With r2SCAN, we obtain for ordered Ta0.5Nb0.5Cr2 (#216) a DOS within ~0.2 eV of EF of 0.895 states/eV per atom. With r2SCAN, we obtain for IrPdSi2 (#31) (+3% isotropic strain within the (001) plane) a DOS within ~0.2 eV of EF of 0.162 states/eV per atom, an energy relative to the unstrained structure of 26.15 meV per atom and a direction-averaged in-plane stress σip (positive for tension) of 9.170 GPa. With PBE, we obtain for TaHfMoC3 (P3m1) (on the lattice of TaWMoC3) a DOS within ~0.2 eV of EF of 0.381 states/eV per atom. Calculations on ordered RuGe0.2Si0.8 (#166) with r2SCAN yield a DOS within ~0.2 eV of EF of 0.140 states/eV per atom. With PBE, we obtain for TaW6Mo (#10) (+2% isotropic strain within the (001) plane) a DOS within ~0.2 eV of EF of 0.419 states/eV per atom, an energy relative to the unstrained structure of 18.66 meV per atom and a direction-averaged in-plane stress σip (positive for tension) of 9.132 GPa. With PBE, we obtain for CoPdTe4 (P2/m) (-2.4% biaxial strain in the (001) plane) a DOS within ~0.2 eV of EF of 0.390 states/eV per atom. Calculations on orthorhombic palladium monosilicide (+1.6% isotropic strain within the (010) plane) with PBE yield a DOS within ~0.2 eV of EF of 0.282 states/eV per atom. With PBEsol, we obtain for GaGeSiO6 (P2) a DOS within ~0.2 eV of EF of 0.849 states/eV per atom. With WC, we obtain for cubic perovskite SrNbO3 (#221) a DOS within ~0.2 eV of EF of 0.249 states/eV per atom. Measurements on Na (Im-3m) find a shear modulus of 2.53 GPa. Measurements on Na (bcc, Im-3m) find a Young's modulus of 6.79 GPa. With WC, we obtain for Na (I4/mmm) a DOS within ~0.2 eV of EF of 0.458 states/eV per atom, an avg. Fermi velocity vF of 10.68 10⁵ m/s, a Voigt–Reuss–Hill shear modulus of 4.15 GPa, a Young's modulus E in the Hill approximation of 10.85 GPa, an elastic stiffness constant C11 of 11.74 GPa and an elastic stiffness constant C12 of 8.85 GPa. With AM05, we obtain for K2TlIn (#216) a DOS within ~0.2 eV of EF of 0.206 states/eV per atom and an avg. Fermi velocity vF of 6.042 10⁵ m/s. With TPSS, we obtain for P (elemental phosphorus) (#64) (+1% equibiaxial strain in (010), other strain components zero) a DOS within ~0.2 eV of EF of 0.035 states/eV per atom.